When Fe₃Pt₂ (I4/mmm) is calculated with r²SCAN, the mean Bader atomic volume of iron is 10.9 Å³ and the mean Bader atomic volume of platinum is 17.8 Å³.

When CuNi₃Se₆ (R3) is calculated with r²SCAN, the DOS at EF is 0.50 per eV per atom.

We ran r²SCAN+U on Ca₃CeO₁₂V₄ (Pm) and found that its DOS at EF is 0.18 per eV per atom.

We ran r²SCAN+rVV10 on Ba₂Bi₆Rh (P3̄m1) and found that its ΔEf is -0.55 eV/atom.

We ran r²SCAN+U+rVV10 on Ba₂Cl₈MnTl (P1̄) and found that its mean Bader atomic volume of thallium is 34.6 Å³, its mean Bader atomic volume of barium is 26.4 Å³, its mean Bader atomic volume of manganese is 9.5 Å³ and its mean Bader atomic volume of chlorine is 29.6 Å³.

We ran r²SCAN on Pt3V2Se8 (Pbam) and found that its electron effective mass along [001] is 0.61 m0, its electron effective mass along a is 4.4 m0 and its effective mass of electrons along the crystallographic b axis is 4.8 m0.

When CO₃Tl (R3̄) is calculated with r²SCAN shifted to the HSE06 gap, the ordinary refractive index at 589 nm is 2.02 and the nc(589 nm) is 1.79.

We ran r²SCAN on ordered CaNi₂Sn₀.₅Ge₁.₅ (P4̄m2) and found that its lightness (L*) is 78, its a* value is 1, its yellowness (b*) is 16 and its CIE 1976 a,b chroma is 16.